[PBEsol] LiSi2Sb3 (Imm2): frequency of the lowest Γ-point optical mode (negative values denote imaginary frequencies) = 21.03 1/cm
[PBEsol] HfPtSi (Imm2, #44): polycrystalline shear wave velocity = 2.528 km s⁻¹, Debye temperature from elastic wave velocities = 332.5 K
[r²SCAN] In₂Ga₃N₅ (Imm2, #44): E_form = -0.38 eV atom⁻¹
[PBEsol] Ti₂SiO₆ (C2, #5): cell volume per atom = 17.6 Å^3/atom
[PBEsol] MgHg3ZnTe5 (R3m), -1.2% uniaxial strain along [11-20] (remark: without LO-TO splitting): highest phonon wavenumber at q = 0 (without LO–TO splitting) = 260 1/cm
[r²SCAN] Mn₂Ru₄Al₃In₃ (I4/mmm, #139), on the lattice of Mn2Fe4Al3In3 (remark: doubtful: two programs disagree under PBEsol): nearest-neighbor distance averaged over all atoms = 2.673 Å, average nearest-neighbor distance at the 12-coordinate Ru site = 2.731 Å
[PET-OMat-S (machine-learned potential)] BaSrCuAg (F-43m): cell volume per atom = 31.2 Å^3/atom
[PBEsol] In₆PSb₅ (P3m1, #156): frequency of the lowest Γ-point optical mode (negative values denote imaginary frequencies) = 22.45 1/cm, average lattice thermal conductivity at 300 K = 6.874 W/(m K), lattice thermal conductivity perpendicular to the c axis at 300 K = 7.500 W/(m K), isotropic average of the lattice thermal conductivity tensor at 300 K in the absence of isotopic disorder = 6.896 W/(m K)
[WC] Na2CaGeCl6 (R3), -2.25% biaxial strain in the (0001) plane: computed band-gap energy = 3.94 eV
[LDA] VZnBr₄ (C2/m, #12) (remark: not the ground state): electron effective mass = 0.55 m_0
[optB88-vdW] Fe3PtCo2 (Cmmm): density of states within about 0.2 eV of the Fermi energy = 1.126 states/eV per atom, spin polarization near the Fermi level = -44.03 %, largest on-site spin moment = 2.583 Bohr magnetons
[rMS-RPBEl] Ba₄In₂AlGaO₁₀ (Imm2, #44): cell volume per atom = 16.0 Å^3/atom
[HSE06] Cd₂GaAl (C2/m, #12): computed band-gap energy = 0.00 eV
[r²SCAN] NaCl-type SrSe, -1.2% biaxial strain in the (001) plane: elastic strain energy = 3.564 meV/atom, average in-plane stress (tensile positive) = -1.490 GPa
[PBEsol] Rb5NaO2Te (P4/mmm) (remark: doubtful): m_h* (harmonic average over directions) = 2.245 m_0
[PBEsol] Ta₃CN₂ (Ima2, #46): density of states within about 0.4 eV of the Fermi energy = 0.234 states/eV per atom
[r²SCAN] Ag6TaNbS8 (P-4m2): ε(0) = 4.9
[SOGGA] CsKPdGe₂ (P6̄m2, #187), +2% biaxial strain in the (10-10) plane, other dimensions held: elastic strain energy = 8.357 meV/atom, average in-plane stress (tensile positive) = 1.618 GPa
[SCAN] BaCa2P2 (P-3m1), +1.5% uniaxial strain along [11-20]: cell volume per atom = 31.0 Å^3/atom
[r²SCAN] K₂ScF₅ (P4/mmm, #123) (remark: without LO-TO splitting): highest phonon wavenumber at q = 0 (without LO–TO splitting) = 563 1/cm
[r²SCAN] Ca₂O₂BrCl₂ (C2/m, #12): cell volume per atom = 21.6 Å^3/atom
[r²SCAN] ZrGa₂ (P6/mmm, #191), +3% shear strain between [0001] and [11-20]: frequency of the lowest Γ-point optical mode (negative values denote imaginary frequencies) = 18.63 1/cm
[LDA] LaScPd₂ (P4/mmm, #123): computed band-gap energy = 0.00 eV
[r²SCAN] MgO (P42/mnm), -1.5% uniaxial strain along [110]: average lattice thermal conductivity at 300 K = 79.36 W/(m K), lattice thermal conductivity perpendicular to the c axis at 300 K = 71.11 W/(m K), lattice contribution to the c-axis thermal conductivity at 300 K = 95.88 W/(m K), isotropic average of the lattice thermal conductivity tensor at 300 K in the absence of isotopic disorder = 86.35 W/(m K) [measured: unstrained MgO (Fm-3m): thermal conductivity = 36 W/(m K) (approximate value); unstrained MgO (cubic, Fm-3m): thermal conductivity = 36 W/(m K)]
[PBEsol+U] CuBi₃O₆ (P2/m, #10): computed band-gap energy = 0.52 eV
[PBEsol] BeCd4S4Se (R3m): m_h* (harmonic average over directions) = 0.354 m_0
[HSE06] MgZrTiO₅ (Cmc2₁, #36): computed band-gap energy = 5.00 eV
[SevenNet-l3i5 (machine-learned potential)] K₂RbYI₆ (R3, #146): cell volume per atom = 52.0 Å^3/atom
[HSE06] In₆P₂As₃Sb (Pmm2, #25): computed band-gap energy = 0.27 eV
[rMS-RPBEl] BaAu2P4 (I4/mmm): computed band-gap energy = 0.00 eV
[HSE06] Pt6AuBi (Fm-3m) (remark: without LO-TO splitting): highest phonon wavenumber at q = 0 (without LO–TO splitting) = 169 1/cm
[PBEsol] K₅AuSb₂ (R3̄m, #166): elastic constant C33 = 44.67 GPa, elastic constant C44 = 2.40 GPa, Poisson's ratio (Voigt–Reuss–Hill average) = 0.338